DFT-r2SCAN run on fcc Rh asymmetric Σ75 grain boundary (3 -4 0)/(2 -11 10) (52.2°) with interstitial C, 141 sites prescreened with a machine-learned potential, this one at rank 3 from the most stable, 0.92 solute atoms per square nanometre finished: minimum C-Rh distance = 1.96 Å, net Bader charge of the C solute atom = -0.51 e, Voronoi cell volume of the C solute = 9.8 Å^3